- GaP (F-43m), recoiling Ga atom, bonded to 4 P, 144-atom cell at 0 K, kicked about 3° off [-1-1-1], 68° from pointing at a bonded neighbour, on a line that passes 2.1 Å from the P atom 4.0 Å ahead, one trajectory after a recoil of 9.95 eV: HSE06 on r2SCAN geometries (remark: not checked against measurements) maximum potential energy along the trajectory relative to the perfect crystal 9.02 eV
- GaInO4Zn, O primary knock-on atom (PKA), layered, Ga/Zn-ordered structure, axes b < a < c, bonded to 3 In and 1 Zn, 182-atom cell at 0 K, kicked along [-0.74 1 -0.52], 51° from pointing at a bonded neighbour, on a line that passes 0.7 Å from the Ga atom 3.8 Å ahead, one trajectory after a recoil of 17.2 eV: r2SCAN meta-GGA (remark: not checked against measurements; may be off, as a trajectory didn't conserve energy well; may depend on the k-points and the cell's size) maximum potential energy along the trajectory relative to the perfect crystal 12.39 eV
- BN (F-43m), recoiling N atom, bonded to 4 B, 184-atom cell at 0 K, kicked along [0.75 0.4 1], 54° from pointing at a bonded neighbour, on a line that passes 0.9 Å from the N atom 2.4 Å ahead, one trajectory after a recoil of 32.6 eV: HSE06 on r2SCAN geometries (remark: not checked against measurements) maximum potential energy along the trajectory relative to the perfect crystal 26.58 eV
- N4Si3, Si primary knock-on atom (PKA), β-Si3N4, CN = 4 (N), 182 atoms, T = 0 K, recoil along the Miller–Bravais direction [-0.54 0.06 0.49 -1], 34° from the closest bond vector, passing 0.3 Å from the Si atom 3.0 Å along the path, one MD run at E_PKA = 97.2 eV: RPBE on r2SCAN geometries (remark: not checked against measurements) maximum potential energy along the trajectory relative to the perfect crystal 68.22 eV